First-principles data

With HSE06 hybrid DFT, we obtain for the (101) surface of Hf4MoGe3 (I4/mcm, no. 140) (9.3 Å film) (remark: doubtful: it includes the strain energy of another functional's geometry) a surface energy per unit area of 1.94 J m-2.
With rev-vdW-DF2, we obtain for a sheet of LaFI2 (P63/mmc) (1 layer) a VBM depth below vacuum of 6.59 eV.
Calculations on Ni substituting for Au in Pd9Au2Ag (P4/mmm) (1 in 4) with DFT (PBEsol) (remark: doubtful) yield a net magnetic moment of the simulation cell (spin only) of 1.857 μ_B.
Calculations on neutral H_i in MgLaPdSi2 (I-4m2, no. 119) (25-atom cell) with HSE06 hybrid DFT yield an electronic DOS in a window of about ±0.4 eV centered on the Fermi energy of 0.193 states/eV per atom.
With SCAN+rVV10, we obtain for Mo_V in NaCaVO4 (Cmcm, no. 63) (1 in 4) (remark: doubtful: it includes the strain energy of another functional's geometry) a substitutional energy of 3.20 eV.
With r2SCAN+rVV10, we obtain for a 2D sheet of ScCl (scandium monochloride) (R-3m, no. 166) (3 layers) an electronic DOS in a window of about ±0.2 eV centered on the Fermi energy of 1.620 states/eV per atom.
With PET-OMat-S (machine-learned potential), we obtain for Cd substituting for Ga (site 1 of 3) in Ga5Al2Sb7 (P1) (1 in 10) a substitutional energy of 0.45 eV.
With PET-OMat-S (machine-learned potential), we obtain for Bi_Se (site 2 of 2) in Cd2Zn2SSe3 (Amm2, no. 38) (1 in 12) a substitutional energy of 2.59 eV.
With rVV10, we obtain for W_V (site 1 of 2) in VSb2Se4 (P-1, no. 2) (1 in 4) an electronic DOS in a window of about ±0.4 eV centered on the Fermi energy of 0.542 states/eV per atom, a degree of spin polarisation around E_F of 44.96 %, a net magnetic moment of the simulation cell (spin only) of 7.008 μ_B and a maximum local spin moment of 2.409 μ_B.
Calculations on neutral Nb_Fe (site 2 of 3) in Ta2NbFe9 (R-3m, no. 166) (36-atom cell, from the pure elements) with DFT (PBEsol) yield a defect formation energy of 0.85 eV.
Calculations on N substituting for O (next to 2 Al and 1 V) in AlVO4 (Pnc2) (1 in 16) with r2SCAN+D3(BJ)-ATM (remark: doubtful: it includes the strain energy of another functional's geometry) yield a substitutional energy of 4.76 eV.
With DFT (PBEsol), we obtain for a neutral N vacancy (next to 4 Hf and 2 W) in HfW3N2 (P4mm) (24-atom cell, from the pure elements) a defect formation energy of 3.36 eV.
Calculations on ZrSb (Cmcm, no. 63) with HISS yield a calculated band gap E_g of 0.00 eV.
Calculations on the (010) surface of Hg3STe2 (Cmc21, no. 36) (3.8 Å film) with r2SCAN+D3(BJ) yield an electron affinity (EA) of 4.08 eV.
Calculations on the (101) surface of AuGaSe2 (I-42m) (5.1 Å film) with HISS (remark: doubtful: it includes the strain energy of another functional's geometry) yield a surface energy per unit area of 0.27 J m-2.
With DFT-LDA, we obtain for a thin (100)-oriented layer of LaRhPdSbAs (about 9 Å thick (on the ordered crystal's own axes)) an electronic DOS in a window of about ±0.2 eV centered on the Fermi energy of 0.627 states/eV per atom.
With DFT (PBEsol), we obtain for the (110) surface of Ir5Pt (P4/mmm, no. 123) (7.7 Å film) (remark: doubtful) an electronic DOS in a window of about ±0.2 eV centered on the Fermi energy of 1.408 states/eV per atom.
With HSE06 hybrid DFT, we obtain for Ba2HgSb2 (Cmc21, no. 36) an a-axis length of 4.902 angstrom, a b of 18.32 angstrom, a length of lattice vector c of 8.485 angstrom, a density ρ of 6.263 g/cc, a mean nearest-neighbor separation of 3.149 angstrom and a shortest interatomic distance of 2.913 angstrom.
With DFT-LDA, we obtain for 6R-tantalum diselenide an electronic DOS in a window of about ±0.4 eV centered on the Fermi energy of 0.537 states/eV per atom.
Calculations on AgCu2SbSe4 (I-42m, no. 121) with r2SCAN meta-GGA yield an a-axis length of 5.848 angstrom and a length of lattice vector c of 11.30 angstrom.
Calculations on TiCu2Ni3 (Imm2, no. 44) with r2SCAN meta-GGA yield an electronic DOS in a window of about ±0.4 eV centered on the Fermi energy of 0.704 states/eV per atom, a shear modulus (VRH average) of 85.17 GPa, a Hill Young's modulus E_H of 222.4 GPa, a TiCu5–TiNi5 mixing energy (F-43m endmembers as reference) of 5.962 meV atom⁻¹, a Poisson's ratio from the Hill-averaged bulk and shear moduli of 0.305 and a polycrystalline longitudinal sound velocity of 6.074 km s⁻¹.
With r2SCAN+SOC, we obtain for Nb2Cu (I4/mcm) an electronic DOS in a window of about ±0.2 eV centered on the Fermi energy of 0.815 states/eV per atom.
Calculations on the (001) surface of BaCrS2 (P4/nmm) (9.0 Å film) with r2SCAN meta-GGA yield a surface energy per unit area of 0.38 J m-2.
With HSE06 hybrid DFT, we obtain for ZnAl5 (P2/m, no. 10) a calculated band gap E_g of 0.00 eV.